DFT results

| Compound | Space group | Case | Method | Remark | Maximum local spin moment [Bohr magnetons] | expt. |
|---|---|---|---|---|---|---|
| Na3BN2 | P2_1/c | neutral B vacancy (V_{B}), 24-atom cell | r2SCAN | doubtful | 0.568 | - |
| elpasolite Rb2NaCoF6(110) slab | - | 6.1 Å film | r2SCAN | - | 3.219 | - |
| VCrO2Cl2 | Pmm2 | sheet, 1 layer | LDA+U | - | 2.941 | - |
| MnTe2 (manganese ditelluride) | - | thin (001)-oriented layer, about 8 Å thick, with Ti for the outermost Mn | LDA | - | 3.500 | - |
| GaAl2N3 | Cmc21 | Hg substituting for Ga, 1 in 4 | LAK | - | 0.246 | - |
| MnSO4 (manganese sulfate) | Cmcm | - | PBE | - | 4.140 | ordered moment = 4.8 μB (orthorhombic, for Mn, 4.2 K) |
| C (carbon) | - | N on a lattice site (N_{C}) in a sheet, under +1.5% of biaxial strain in its plane, 3.12% N | HSE06 | - | 0.145 | - |
| TaTiSi2 | - | thin (100)-oriented layer, about 7 Å thick (on the ordered crystal's own axes), with V for the outermost Ti | PBE | doubtful | 0.895 | - |
| C1b MnPtSb(110) slab | - | 6.6 Å film | r2SCAN | - | 4.202 | - |
| Be2SiGeAs4 | I-4 | neutral As vacancy (V_{As}), 32-atom cell | r2SCAN | - | 0.154 | - |
| CdMnCl4 | - | sheet | HSE06 | - | 4.480 | - |
| CrTaO4 | I41md | (110) surface, 7.0 Å film | HSE06 | - | 2.444 | - |
| Cr4S3Se3 | R3 | - | PBEsol | - | 2.587 | - |
| CdMnTe2(11-20) slab | P3m1 | 9.0 Å film | HSE06 | not the ground state | 4.505 | - |
| CsCrAsPTe7 | P1 | - | HSEsol | - | 3.311 | - |
| perovskite KNiF3 | Pm-3m | - | LDA+U | - | 1.722 | ordered moment = 2.2 μB (cubic, for Ni, 4.2 K) |
| Cs2CuF6 | Fm-3m | - | SCAN | - | 0.658 | - |
| TiSiN2O | P1 | neutral Ti vacancy, 30-atom cell | LDA | doubtful | 0.533 | - |
| matlockite-type BaFCl | P4/nmm | substitutional S on the Cl site (S_{Cl}), 1 in 8 | PBE | doubtful | 0.771 | - |
| NiBr2 | R-3m | sheet, 3 layers | HSE03 | - | 1.586 | - |
| Sb2Se3 | - | Sn substituting for Sb in a sheet, 1 in 14 | PBE | - | 0.145 | - |
| K2MnTe2 | Ibam | - | BLYP | - | 4.218 | - |
| AuBe5-type ZrNi5 | F-43m | - | PBE | - | 0.252 | - |
| chalcopyrite silver gallium sulfide | I-42d | neutral Ag vacancy (V_{Ag}), 32-atom cell | LAK | - | 0.053 | - |